DFT results

| formula | space group | case | theory | remark | result |
|---|---|---|---|---|---|
| an O vacancy with added 2 H near the interface of amorphous HfO2 on amorphous InGa3Zn2O8 | - | 1.0 Å into the amorphous HfO2 from interface 1 | HISS | one site in one model; a metastable level in HSE06; the passivant doesn't stay bonded at the defect; the same calculation in HSE06 missed its lab check | (+3/+2) charge transition level above the VBM of amorphous InGa$_{3}$Zn$_{2}$O$_{8}$ 1.36 eV |
| hydroxylated β-Ga$_{2}$O$_{3}$(010) surface (5.8 terminal OH nm⁻², 5.8 bridging OH nm⁻²) after substitution of Br for 2.9 OH nm⁻² | - | 1.37 nm² cell | HSE06//r²SCAN+rVV10 | - | shift of the vacuum level from the unmodified surface, relative to the potential deep in the slab 0.92 eV |
| *CH$_{3}$I → *CH$_{3}$ + *I on the Al/Ir-terminated IrAl(110) facet | - | - | r²SCAN+rVV10//rev-vdW-DF2 | the same calculation in rev-vdW-DF2 missed its lab check | activation energy from the adsorbed reactant 0.95 eV; E$_{a}$,app (from the gas-phase reactant) -0.14 eV |
| LuCuAs2 | P4/nmm | r2SCAN structure | HSE06 hybrid DFT | - | specific Sharvin conductance, (001) plane 0.0735 ×10¹⁵ S/m²; specific Sharvin conductance, (100) plane 0.505 ×10¹⁵ S/m²; specific Sharvin conductance, (110) plane 0.434 ×10¹⁵ S/m²; specific Sharvin conductance, (101) plane 0.470 ×10¹⁵ S/m²; specific Sharvin conductance, (111) plane 0.419 ×10¹⁵ S/m² |
| unsupported 8-cation-layer HfO$_{2}$ (110) slab cleaved from the tetragonal P42/nmc phase | - | indexed on a 3.6 × 3.6 × 5.2 Å cell, bare | r²SCAN+rVV10 | not checked against measurements; it may have no barrier to the lower form; only metastable; the k-mesh can miss a band edge | depth of the bulk conduction band minimum below the mean vacuum level of the two faces 3.04 eV |
| the gas-phase reaction SnMeCl3 → SnMeCl2 + Cl | - | - | a collision-limit estimate on ωB97M-V//PBE0-D3(BJ) | not checked against measurements | log10 of an upper bound on the high-pressure rate constant in s⁻¹ at 200 °C -23.4; log10 of an upper bound on the high-pressure rate constant in s⁻¹ at 300 °C -16.3; log10 of an upper bound on the high-pressure rate constant in s⁻¹ at 400 °C -11.3 |
| electron-induced dipolar dissociation of gaseous TeOF into O⁻ and TeF⁺ | - | - | ωB97M-V//ωB97X-D3(BJ) | not checked against measurements | thermochemical reaction threshold ΔE(0 K) 11.48 eV |
| pristine W(110) | - | reaction MoCl5 → MoCl4* + Cl* at a full inhibitor layer of benzaldehyde (bound by benzaldehyde → C7H5O* + ½ H2; 2.0 per nm²), 1.48 nm² cell, gas at 10 Pa | transition-state theory on optB88-vdW//r²SCAN+rVV10 | not checked against measurements; an unconfirmed saddle; other bonds change too; the inhibitors move aside, over an unknown barrier; the product can fall back, so it assumes a further step that takes 1 s; with estimated vibrations | log10 of net reaction events per site per second at 250 °C, disregarding competing reactions -12.8; log10 of net reaction events per site per second at 400 °C, disregarding competing reactions -10.6; log10 of net reaction events per site per second at 550 °C, disregarding competing reactions -11.2 |
| amorphous In-Ga-Zn-O (In:Ga:Zn = 1:3:2) | - | Ga atom (neighbours O at 1.84, 1.92, 1.96 and 1.99 Å; H at 1.80 Å; nearest metal Zn at 2.87 Å; 1.8 Å from the defect) at an O vacancy holding one H (charge +1; as H on metal; the missing O was bonded to 2 In and 1 Ga; nearest metals Ga at 1.8 Å, In at 2.1 Å, In at 2.2 Å, Ga at 3.1 Å and Ga at 3.2 Å) | r2SCAN meta-GGA | not checked against measurements; a learned potential made the glass; without the cell's charged background, about 0.2 eV higher per unit of positive charge; with the core hole its sign may differ | Ga 1s binding energy shift in the initial-state approximation, relative to the Ga mean in the pristine film 0.94 eV; initial-state Ga 1s core-level binding energy shift relative to the same atom in the defect-free structure 0.72 eV |
| pristine Mo(110) | - | reaction [C4H9S]* + GaMe3 → Me* + [C4H9S]GaMe2 (GaMe3 = trimethylgallium) at a full inhibitor layer of butanethiol (bound by BuSH → C4H9S* + ½ H2; 5.9 per nm²), 1.54 nm² cell | optB88-vdW//r²SCAN+rVV10 | not checked against measurements; other bonds change too | reaction energy to the adsorbed products, relative to the separated reactants 2.13 eV; energy of the separated products relative to the separated reactants 2.96 eV |
| (2×2) phase of fcc-site O on Ir(111) at 1/4 ML coverage | - | Si atom (in SiH; bonded to H, and to O and 3 Ir of the surface; one of 2 alike) of reacted Si2H6 (split into HOSi (with O from the slab, on Ir), 4 × H (on Ir) and SiH (on Ir and O)), coverage 0.98 per nm² | r²SCAN ΔSCF on r²SCAN+rVV10 geometries | not checked against measurements; other products may be lower | chemical shift of the silicon 2p3/2 binding energy relative to Si with 3 H and one Si as neighbours in Si$_{2}$H$_{6}$ vapour after adding the work function of the surface without adsorbate -0.27 eV; ΔBE_initial(Si 2p3/2) vs Si bonded to 3 H and Si in gas-phase Si$_{2}$H$_{6}$ (adsorbate-free surface WF added) 2.52 eV; final-state part of ΔBE(Si 2p3/2) vs. Si bonded to 3 H and Si in Si$_{2}$H$_{6}$(g) (work function Φ of the adsorbate-free surface added) -2.79 eV |
| Si(111), with one CH3 on each top Si atom | - | recoil ejection of Si(CH3) from the surface, kick along the outward normal to the group Si(CH3) as a whole, which has 3 Si-Si bonds to the surface and whose Si lies 2.30 Å below the highest atom, 1.15 nm² cell at 0 K | r2SCAN meta-GGA | this method missed its lab check on differences between elements' cohesive energies | frozen-fragment dissociation energy for loss of neutral Si(CH$_{3}$) 6.65 eV |
| amorphous InGaZnO4 | - | O atom (bonded to 1 Ga and 2 Zn; to 1 In, 1 Ga and 2 Zn without the defect; 3.34 Å from the defect) at an O vacancy holding one H (charge +1; as H on metal; the missing O was bonded to 2 Ga and 1 Zn; nearest metals Zn at 2.2 Å, Ga at 2.2 Å, Ga at 2.4 Å, Zn at 2.8 Å and Ga at 3.2 Å) | LAK on r²SCAN geometries | such values missed their lab check; a learned potential made the glass | ¹⁷O quadrupolar coupling constant C_Q 5.01 MHz |
| TMS-functionalized SiO$_{2}$(101) (α-cristobalite, 2.4 OTMS and 2.4 OH per nm²) | - | band of the antisymmetric Si-O stretch of O bonded to two Si (the lower in wavenumber of 2 such; 3 modes per cell), 1.6 nm² cell | r²SCAN+rVV10 | not checked against measurements; one of several forms of this termination | I$_{IR}$ per cell (E ⊥ surface) 480 km/mol |
| the (112) surface of tetragonal (P42/nmc) ZrO2 | - | indexed on the primitive cell, with water at a chemical potential of -1.5 eV from a free molecule's energy at 0 K, lowest termination found | r²SCAN+rVV10 | not checked against measurements | water coverage 5.4 H2O per nm² |
| the gas-phase dissociative ionization e⁻ + BMe3(NMe3) → BMe2(NMe3)⁺ + CH3 + 2 e⁻ | - | - | B2GP-PLYP-D3(BJ)//ωB97X-D3(BJ) | not checked against measurements | thermochemical reaction threshold ΔE(0 K) 8.08 eV |
| amorphous Si$_{3}$N$_{4}$ with surface densities of 4.3 NH$_{2}$ and 4.3 NH per nm² | - | reaction [CH3O3S]* + HfCp(NMe2)3 → NMe2* + [CH3O3S]Hf(C5H5)(NMe2)2 (HfCp(NMe2)3 = (cyclopentadienyl)tris(dimethylamido)hafnium) at a full inhibitor layer of methanesulfonic acid (bound by MeSO3H + NH2* → CH3SO3* + NH3; 3.4 per nm²), less one molecule per cell,, 1.16 nm² cell | HSE06-D3(BJ)//r²SCAN+rVV10 | not checked against measurements; its edge-sharing tetrahedra may be unusually reactive; one patch of a glass that a learned potential made; the slab has a lower form | reaction energy to the adsorbed products, relative to the separated reactants -1.09 eV; energy of the separated products relative to the separated reactants -0.36 eV |
| non-crystalline Al$_{2}$O$_{3}$ with 7.2 surface OH groups per square nanometer | - | MoCl5 adsorbed on a full inhibitor layer of butyltrihydroxysilane (bound by Si(nBu)(OH)3 + OH* → SiC4H11O3* + H2O; 3.6 per nm²), less one molecule per cell,, 1.11 nm² cell | r²SCAN+rVV10 | not checked against measurements; includes a rearrangement of the surface; one patch of a glass that a learned potential made; the reference layer relaxed to a lower form; the slab has a lower form | molecular E$_{ads}$, negative for exothermic adsorption -1.23 eV |
| isolated system of one neutral manganese atom and one neutral yttrium atom | - | lowest electronic state found, spin-unrestricted | scalar-relativistic ωB97M-V | unlike r2SCAN's | net unpaired electron count at an internuclear distance of 0.3 Å 2; net unpaired electron count at an internuclear distance of 0.35 Å 0.00; net unpaired electron count at an internuclear distance of 0.45 Å 2; net unpaired electron count at an internuclear distance of 0.5 Å 0.00; net unpaired electron count at an internuclear distance of 2.2 Å 4 |
| cluster of 6 Al atoms on the bare TiN(100) surface | - | unreacted with the surface | RPBE | the same calculation in r2SCAN+rVV10 missed its lab check | energy of the heaped or upright form less the flat-lying form 0.41 eV |
| single N atom on a pristine freestanding hexagonal SiO$_{2}$ bilayer | - | where it lands | RPBE-D3(0) on r²SCAN+rVV10 geometries | - | net spin magnetic moment μ$_{s}$ 3 Bohr magnetons |
| isolated system of one neutral chlorine atom and one neutral manganese atom | - | lowest electronic state found, positive if the Mn end is positive | scalar-relativistic r²SCAN | - | dipole moment at a separation of 1.1 Å 0.98 D; dipole moment at a separation of 1.2 Å 1.47 D; dipole moment at a separation of 1.3 Å 1.67 D; dipole moment at a separation of 1.4 Å 1.80 D; dipole moment at a separation of 1.5 Å 1.92 D; dipole moment at a separation of 1.6 Å 2.06 D |
| wurtzite ZnO alloyed with Sr at 16.7% of the cation sites | - | stress-free, one quasi-random Zn40Sr8O48 cell | GGA-PBEsol | not checked against measurements | a lattice parameter 3.346 Å; unit-cell parameter c 5.307 Å |
| Ni(NH$_{2}$) + I channel of gas-phase NiI(NH$_{2}$) dissociation | - | - | CCSD(T)//ωB97X-D3(BJ) | not checked against measurements; spin-contaminated | D_0 2.94 eV |
| bare Ru(0001) surface | - | surface Ru atom (bonded to H and 9 Ru; level with the adsorbate-free surface's top heavy atom; one of 2 alike) beside reacted BuSH (split into C4H9S (on Ru) and H (on Ru)), coverage 0.99 per nm² | r²SCAN+rVV10 | other products may be lower | Ru-H bond distance 1.91 Å; shortest Ru–Ru bond length 2.57 Å; d$_{max}$(Ru–Ru) 2.73 Å |
| Rh_4 cluster on uncovered β-Mo$_{2}$N(001) | - | lowest flat-lying form | GGA-PBEsol | - | smallest Rh-Rh separation within the cluster 2.67 Å; shortest bond length to surface N 1.89 Å; Bader charge transfer from the cluster to the support (positive when the cluster loses electrons) -1.86 e; μ$_{spin}$(cluster), Hirshfeld 0.0 Bohr magnetons; E$_{adh}$ (vs. isolated cluster at its as-adsorbed geometry, positive if bound) 17.11 eV |
| zinc blende GaN with Zn on 4.17% of the cation sites and Ta on 2.08% of the cation sites | - | stress-free, one quasi-random Ga45Zn2TaN48 cell | r²SCAN+rVV10 | not checked against measurements | energy relative to the wurtzite phase 23.0 meV per formula unit |
| platinum | Fm-3m | cleavage along a (111) plane doped with Ru at Pt sites, 3.72 Ru per nm² or 1 per 4 primitive cells of the plane, neutral cell, cut between atomic planes 2.27 Å apart | r²SCAN+rVV10 on r²SCAN geometries | the same calculation in r2SCAN missed its lab check | change in relaxed ideal work of fracture per Ru atom (energy at the new surface minus that in the bulk, negative if embrittling) 0.50 eV; relative change in relaxed work of separation with respect to the pure crystal 7.0 % |
| gas-phase reaction Rh(allyl)3 → Rh(allyl)2 + allyl | - | - | a collision-limit estimate on ωB97M(2)//PBE0-D3(BJ) | not checked against measurements; far from the other functionals | log10 of an upper bound on the high-pressure rate constant in s⁻¹ at 200 °C -6.9; log10 of an upper bound on the high-pressure rate constant in s⁻¹ at 300 °C -2.3; log10 of an upper bound on the high-pressure rate constant in s⁻¹ at 400 °C 1.0 |
| 2×1-reconstructed clean Ge(001) | - | reaction N (adatom) + Ge (top layer) → N (top layer) + Ge (adatom) (incorporation of an adatom), 2.56 nm² cell | HSE06-D3(BJ)//r²SCAN+rVV10 | not checked against measurements; includes a rearrangement of the surface | incorporation energy (negative if favourable) -0.06 eV |
| amorphous In-Ga-Zn-O (In:Ga:Zn = 3:1:2) | - | O atom (bonded to 1 In, 1 Ga and 2 Zn; 3.50 Å from the defect) at interstitial H (charge +1; as a hydroxyl; nearest metals Ga at 2.7 Å, In at 2.8 Å, In at 2.8 Å, In at 2.8 Å and Zn at 2.9 Å) | r2SCAN meta-GGA | such values missed their lab check; a learned potential made the glass; includes a lasting rearrangement of the glass; the sign means little, as η is near 1 | ¹⁷O quadrupolar coupling constant C_Q 2.40 MHz; electric field gradient asymmetry parameter 0.98 |
| the gas-phase dissociative ionization e⁻ + PH2(SMe) → PH(SMe) + H⁺ + 2 e⁻ | - | - | PBE0-D3(BJ)//ωB97X-D3(BJ) | not checked against measurements | thermochemical reaction threshold ΔE(0 K) 16.63 eV |